Crystal  Symmetry  Case  Method  Remark  Result
B2 MnPd  #221  Pd-site Ni, 1 in 16  PBEsol  -  average DOS within approximately ±0.4 eV of the Fermi level 0.650 states/eV per atom; net μ_spin per cell 0.000 Bohr magnetons; highest spin magnetic moment among all atomic sites 3.831 Bohr magnetons
Al₅BN₃As₃  #156  N-site O (site 1 of 3), 1 in 12  HSE06  -  average DOS within approximately ±0.4 eV of the Fermi level 0.080 states/eV per atom
VPt₂Se₄Te₂  #12  neutral Cu interstitial defect, 27-atom cell  optB88-vdW  -  average DOS within approximately ±0.4 eV of the Fermi level 0.458 states/eV per atom; spin polarization around the Fermi energy 45.03 %; net μ_spin per cell 5.069 Bohr magnetons; highest spin magnetic moment among all atomic sites 1.832 Bohr magnetons
SrAuSbSe₃  #11  Sr-site La, 1 in 4  r²SCAN+SOC  -  average DOS within approximately ±0.4 eV of the Fermi level 0.160 states/eV per atom
RuPdGa₂  #225  Ru-site Co, 1 in 8  r²SCAN  -  average DOS within approximately ±0.4 eV of the Fermi level 0.410 states/eV per atom; spin polarization around the Fermi energy 1.20 %; highest spin magnetic moment among all atomic sites 1.530 Bohr magnetons
Sr9In3O2  P-3m1  Ba substituting for Sr (12-fold site), 1 in 18  OFR2  -  average DOS within approximately ±0.4 eV of the Fermi level 0.798 states/eV per atom
Hf₃VC₄  #221  Hf-site Ta, 1 in 12  r²SCAN+SOC  -  average DOS within approximately ±0.4 eV of the Fermi level 0.313 states/eV per atom
LaPd₈Cu₄  #12  -  r²SCAN+SOC  -  average DOS within approximately ±0.4 eV of the Fermi level 0.681 states/eV per atom
Nb4WC2N3  P3m1  -  HISS  -  average DOS within approximately ±0.4 eV of the Fermi level 0.210 states/eV per atom
Sr2AuGe3  Fmmm  -  rMS-RPBEl  -  average DOS within approximately ±0.4 eV of the Fermi level 0.252 states/eV per atom
Sr₂MgAu₄Ge₃  #115  -  HSE06  -  average DOS within approximately ±0.4 eV of the Fermi level 0.342 states/eV per atom
Pd₉Cu₂Bi  #123  -  SG4  -  average DOS within approximately ±0.4 eV of the Fermi level 0.848 states/eV per atom
CaPd₂NiGa₄  #166  Pd-site Pt, 1 in 8  vdW-DF2  -  average DOS within approximately ±0.4 eV of the Fermi level 0.387 states/eV per atom
B2 PdAl  Pm-3m  -  LDA  -  average DOS within approximately ±0.4 eV of the Fermi level 0.323 states/eV per atom
Ca₂ZrPt₃Ge₄  #115  Ge-site As (site 2 of 3), 25% As  r²SCAN  -  average DOS within approximately ±0.4 eV of the Fermi level 0.396 states/eV per atom
Au₂CuSn₄  #12  -  HSE06  -  average DOS within approximately ±0.4 eV of the Fermi level 0.316 states/eV per atom
TiNb5W2Co4  I4/mmm  -  optB88-vdW  -  average DOS within approximately ±0.4 eV of the Fermi level 1.080 states/eV per atom
BaPd₅  #191  Pd-site Cu (8-fold site), 1 in 30  GAM  -  average DOS within approximately ±0.4 eV of the Fermi level 0.867 states/eV per atom
Ti₃Pd₅  #72  neutral C interstitial defect, 32-atom cell  r²SCAN  -  average DOS within approximately ±0.4 eV of the Fermi level 0.684 states/eV per atom
Fe₂Co₂PtNi  #156  neutral Ni-on-Co antisite (11-fold site), 36-atom cell  PBEsol  -  average DOS within approximately ±0.4 eV of the Fermi level 0.749 states/eV per atom; spin polarization around the Fermi energy -26.20 %; net μ_spin per cell 56.69 Bohr magnetons; highest spin magnetic moment among all atomic sites 2.804 Bohr magnetons
YScTi₂V₂Ir₄  #21  -  PBEsol  doubtful: it relaxed to a cell whose proportions differ from the given one's by over 8%  average DOS within approximately ±0.4 eV of the Fermi level 0.786 states/eV per atom; G_Hill 47.16 GPa; Young's modulus (Voigt–Reuss–Hill average) 129.8 GPa; highest Gamma-point phonon wavenumber of the calculated cell 355.5 cm^-1; excess enthalpy over a mechanical mixture of I4̄m2 YTiVIr₂ and I4̄m2 ScTiVIr₂ 2.678 meV atom⁻¹; Voigt-Reuss-Hill Poisson ratio ν_VRH 0.376
CuMn2Ge2  Pmma  neutral C interstitial, 30-atom cell  BEEF-vdW  -  average DOS within approximately ±0.4 eV of the Fermi level 0.585 states/eV per atom; spin polarization around the Fermi energy -0.35 %; net μ_spin per cell 23.66 Bohr magnetons; highest spin magnetic moment among all atomic sites 2.548 Bohr magnetons
Hf₂ZrTiN₄  #123  -  r²SCAN+SOC  -  average DOS within approximately ±0.4 eV of the Fermi level 0.374 states/eV per atom
LuB₂C  #55  C-site Ge, 1 in 8  PBEsol  -  average DOS within approximately ±0.4 eV of the Fermi level 0.187 states/eV per atom